Cu at the Σ11 (332)[1-10] STGB in bcc Mo, one solute atom per 0.93 nm² by GGA-PBEsol (remark: the same calculation in r2SCAN missed its lab check) → energy change on moving the solute from a substitutional site in bulk Mo to the most stable segregation site -0.96 eV
a-InGaZnO (In:Ga:Zn = 2:2:1), O atom (bonded to 1 In and 2 Ga at 1.82 to 2.13 Å), defect-free, quenched sample 8 by r²SCAN (remark: such values missed their lab check; a learned potential made the glass) → NQCC C_Q for ¹⁷O 5.26 MHz, quadrupolar asymmetry parameter ηQ 0.16
Si(111), with one H on each top Si atom, after adsorbing 5.2 H per nm², 1.15 nm² cell by rev-vdW-DF2//r²SCAN+rVV10 (remark: a rebuilt layer, which a real surface needn't reach; r2SCAN+rVV10 missed its lab check on level shifts) → vacuum-level shift ΔE_vac from the unmodified surface, with the slab-interior potential as reference 0.07 eV
quartz (SiO2) (space group P3221, No. 154), point defect Zn_Si, net spin 0 μB at charge 0 and 1 μB at charge -1 by HSE06 + one-dimensional multiphonon theory (remark: a lower electronic state was found; one vibration describes it poorly; near or past the s-wave limit, so it only shows fast capture; such values missed their lab check badly, and real capture can be far faster) → electron trapping cross-section at 300 K, direct multiphonon mechanism, trap charge 0 before capture 1.2e-13 cm², electron trapping cross-section at 150 K, direct multiphonon mechanism, trap charge 0 before capture 1.8e-13 cm², electron trapping cross-section at 450 K, direct multiphonon mechanism, trap charge 0 before capture 9.4e-14 cm², Cn (300 K, direct multiphonon capture, defect charge q = 0 before capture) 2.1e-06 cm³/s, local Arrhenius activation energy of the electron-capture cross-section σn at about 300 K, trap charge 0 before capture -0.02 eV
second transition state in the aqueous cleavage of the Ga-O bond of Ga(OH)2(H2O)-OZn(OH)(H2O)2 (a cluster model of an oxide of In, Ga, Zn or Sn, such as IGZO or ITO) by HCl, 3 further explicit waters, etchant at 1 mol/L, its parts already together, a path on which the metal first binds the new group; at this point: Ga-O breaks by ωB97M-V/SMD//B3LYP-D4 → bond order (Wiberg) of the Ga–O linkage to the departing fragment 0.12, intrinsic atomic orbital (IAO) charge on the Ga center 1.17 e, leaving O atom charge (IAO) -1.02 e
Y substituting for Mo adjacent to V_S in free-standing monolayer 2H-MoS2 by r²SCAN+rVV10 with spin–orbit coupling (remark: such values missed their lab check) → (-/2-) CTL above the VBM 1.82 eV, (-/2-) CTL below the CBM -0.09 eV, (-1/-2) transition level referenced to vacuum -4.31 eV
pristine Cu(111), inhibitor layer of 1-octanethiol (bound by OctSH → C8H17S* + ½ H2), 1.48 nm² cell by r²SCAN+rVV10 (remark: this method missed its lab check on layers' densities and losses) → mean reaction energy of the molecules added between 0 and 0.7 per nm² -2.06 eV, mean reaction energy of the molecules added between 0.7 and 1.3 per nm² -2.13 eV, mean reaction energy of the molecules added between 1.3 and 2 per nm² -2.07 eV, mean reaction energy of the molecules added between 2 and 2.7 per nm² -1.35 eV, mean reaction energy of the molecules added between 2.7 and 3.4 per nm² -1.88 eV, mean reaction energy of the molecules added between 3.4 and 4 per nm² -2.20 eV
Sb-substituted IrSi(011) (Si-terminated, one Si → Sb, site depth 2.7 Å), axes b < a < c by BEEF-vdW on rescaled rev-vdW-DF2 geometries (remark: the same calculation in rev-vdW-DF2 missed its lab check on pure metals) → substitution energy of Sb for Si (Sb referenced to gas-phase SbH3 minus 3/2 H2, Si to solid Si) 0.23 eV